DFT results

[HSE06 + SOC] ClO4PSn2 [Ama2], n-type carriers: maximum power factor divided by relaxation time at 300 K = 8.8 ×10¹⁰ W/(m K² s), maximum power factor divided by relaxation time at 600 K = 26 ×10¹⁰ W/(m K² s), maximum power factor divided by relaxation time at 900 K = 40 ×10¹⁰ W/(m K² s)
[HSE06 + SOC] BaGe7P12 [R-3], n-type carriers: maximum power factor divided by relaxation time at 300 K = 27 ×10¹⁰ W/(m K² s), maximum power factor divided by relaxation time at 600 K = 37 ×10¹⁰ W/(m K² s), maximum power factor divided by relaxation time at 900 K = 42 ×10¹⁰ W/(m K² s)
[r2SCAN + SOC] delafossite AgAlO2 [R-3m], valence-band holes: maximum power factor divided by relaxation time at 300 K = 59 ×10¹⁰ W/(m K² s), maximum power factor divided by relaxation time at 600 K = 97 ×10¹⁰ W/(m K² s), maximum power factor divided by relaxation time at 900 K = 120 ×10¹⁰ W/(m K² s)
[HSE06 + SOC] Ge3Se2Te [P3m1], valence-band holes: maximum power factor divided by relaxation time at 300 K = 15 ×10¹⁰ W/(m K² s), maximum power factor divided by relaxation time at 600 K = 43 ×10¹⁰ W/(m K² s), maximum power factor divided by relaxation time at 900 K = 74 ×10¹⁰ W/(m K² s)
[HSE06 + SOC] kesterite Cu2GeS4Zn [I-4], n-type carriers: highest power factor normalised by the relaxation time at 300 K with a Seebeck coefficient of magnitude no less than 100 microvolts per K = 4.4 ×10¹⁰ W/(m K² s)
[HSE06 + SOC] Ag2BFO2 [Cmcm], n-type carriers: maximum power factor divided by relaxation time at 300 K = 3.9 ×10¹⁰ W/(m K² s), maximum power factor divided by relaxation time at 600 K = 11 ×10¹⁰ W/(m K² s), maximum power factor divided by relaxation time at 900 K = 20 ×10¹⁰ W/(m K² s)
[r2SCAN + SOC] Cu2S4SiZn [Pmn21], n-type carriers: highest power factor normalised by the relaxation time at 300 K with a Seebeck coefficient of magnitude no less than 100 microvolts per K = 2.1 ×10¹⁰ W/(m K² s), highest power factor normalised by the relaxation time at 600 K with a Seebeck coefficient of magnitude no less than 100 microvolts per K = 34 ×10¹⁰ W/(m K² s)
[r2SCAN + SOC] Sr4Hf3O10 (strontium hafnium oxide) [I4/mmm], n-type carriers: maximum power factor divided by relaxation time at 300 K = 4.6 ×10¹⁰ W/(m K² s), maximum power factor divided by relaxation time at 600 K = 13 ×10¹⁰ W/(m K² s), maximum power factor divided by relaxation time at 900 K = 29 ×10¹⁰ W/(m K² s)
[r2SCAN + SOC] BO2SeY [Cmc21], valence-band holes: maximum power factor divided by relaxation time at 300 K = 6.8 ×10¹⁰ W/(m K² s), maximum power factor divided by relaxation time at 600 K = 12 ×10¹⁰ W/(m K² s), maximum power factor divided by relaxation time at 900 K = 17 ×10¹⁰ W/(m K² s)
[HSE06 + SOC] CsCuO (cesium copper oxide) [Cmcm], valence-band holes: highest power factor normalised by the relaxation time at 300 K with a Seebeck coefficient of magnitude no less than 100 microvolts per K = 17 ×10¹⁰ W/(m K² s)
[r2SCAN + SOC] C6H6AgClN4O4 [P-1], n-type carriers: maximum power factor divided by relaxation time at 300 K = 12 ×10¹⁰ W/(m K² s), maximum power factor divided by relaxation time at 600 K = 18 ×10¹⁰ W/(m K² s), maximum power factor divided by relaxation time at 900 K = 19 ×10¹⁰ W/(m K² s)
[r2SCAN + SOC] antiperovskite Sr3PbO [Pm-3m], electrons (remark: The undoped crystal's own electrons and holes change the coefficient by 10 μV/K or more up to 10¹⁹ per cm³ at 300 K, up to 10²⁰ at 600 K and up to 10²⁰ at 900 K, and the second set's often at heavier doping and lower temperature too. Those values, of which some even have their sign reversed, hang on the gap, and on giving electrons and holes the same relaxation time. r2SCAN usually makes a gap too narrow. HSE06 gives these bands a gap of 0.02 eV): highest power factor normalised by the relaxation time at 900 K with a Seebeck coefficient of magnitude no less than 100 microvolts per K = 19 ×10¹⁰ W/(m K² s)
[HSE06 + SOC] BaNbO3 (barium niobium oxide) [P63/mmc], n-type carriers: maximum power factor divided by relaxation time at 300 K = 8.3 ×10¹⁰ W/(m K² s), maximum power factor divided by relaxation time at 600 K = 22 ×10¹⁰ W/(m K² s), maximum power factor divided by relaxation time at 900 K = 39 ×10¹⁰ W/(m K² s)
[HSE06 + SOC] quartz-type BAsO4 [P3121], electrons: maximum power factor divided by relaxation time at 300 K = 3.1 ×10¹⁰ W/(m K² s), maximum power factor divided by relaxation time at 600 K = 8.5 ×10¹⁰ W/(m K² s), maximum power factor divided by relaxation time at 900 K = 14 ×10¹⁰ W/(m K² s)
[r2SCAN + SOC] BiGaS3 (bismuth gallium sulfide) [Ama2], n-type carriers: maximum power factor divided by relaxation time at 300 K = 5.0 ×10¹⁰ W/(m K² s), maximum power factor divided by relaxation time at 600 K = 12 ×10¹⁰ W/(m K² s), maximum power factor divided by relaxation time at 900 K = 18 ×10¹⁰ W/(m K² s)
[r2SCAN + SOC] HfSnO3 (hafnium tin oxide) [R-3], valence-band holes: maximum power factor divided by relaxation time at 300 K = 3.1 ×10¹⁰ W/(m K² s), maximum power factor divided by relaxation time at 600 K = 8.4 ×10¹⁰ W/(m K² s), maximum power factor divided by relaxation time at 900 K = 15 ×10¹⁰ W/(m K² s)
[r2SCAN + SOC] LiSr3NbO6 (lithium strontium niobium oxide) [R-3c], n-type carriers: maximum power factor divided by relaxation time at 300 K = 20 ×10¹⁰ W/(m K² s), maximum power factor divided by relaxation time at 600 K = 31 ×10¹⁰ W/(m K² s), maximum power factor divided by relaxation time at 900 K = 33 ×10¹⁰ W/(m K² s)
[HSE06 + SOC] AgCuGeHgS4 [I-4], n-type carriers: maximum power factor divided by relaxation time at 300 K = 1.5 ×10¹⁰ W/(m K² s), maximum power factor divided by relaxation time at 600 K = 4.1 ×10¹⁰ W/(m K² s), maximum power factor divided by relaxation time at 900 K = 9.4 ×10¹⁰ W/(m K² s)
[HSE06 + SOC] Al2CS [P-4m2], holes: highest power factor normalised by the relaxation time at 300 K with a Seebeck coefficient of magnitude no less than 100 microvolts per K = 7.0 ×10¹⁰ W/(m K² s)
[r2SCAN + SOC] beta-HgI2O6, n-type carriers: maximum power factor divided by relaxation time at 300 K = 6.4 ×10¹⁰ W/(m K² s), maximum power factor divided by relaxation time at 600 K = 13 ×10¹⁰ W/(m K² s), maximum power factor divided by relaxation time at 900 K = 18 ×10¹⁰ W/(m K² s)
[r2SCAN + SOC] BeN4Si2Zn [I-4], n-type carriers: maximum power factor divided by relaxation time at 300 K = 4.0 ×10¹⁰ W/(m K² s), maximum power factor divided by relaxation time at 600 K = 15 ×10¹⁰ W/(m K² s), maximum power factor divided by relaxation time at 900 K = 31 ×10¹⁰ W/(m K² s)
[HSE06 + SOC] CdCu2GeS2Se2 [C2], n-type carriers: highest power factor normalised by the relaxation time at 600 K with a Seebeck coefficient of magnitude no less than 100 microvolts per K = 3.9 ×10¹⁰ W/(m K² s), highest power factor normalised by the relaxation time at 900 K with a Seebeck coefficient of magnitude no less than 100 microvolts per K = 9.3 ×10¹⁰ W/(m K² s)
[HSE06 + SOC] MgSnTeO6 [P321], holes (remark: The holes are so heavy that they may hop rather than move in bands, which the calculation assumes): maximum power factor divided by relaxation time at 300 K = 12 ×10¹⁰ W/(m K² s), maximum power factor divided by relaxation time at 600 K = 12 ×10¹⁰ W/(m K² s), maximum power factor divided by relaxation time at 900 K = 13 ×10¹⁰ W/(m K² s)
[HSE06 + SOC] B1 LaP, valence-band holes: maximum power factor divided by relaxation time at 300 K = 16 ×10¹⁰ W/(m K² s), maximum power factor divided by relaxation time at 600 K = 58 ×10¹⁰ W/(m K² s), maximum power factor divided by relaxation time at 900 K = 110 ×10¹⁰ W/(m K² s)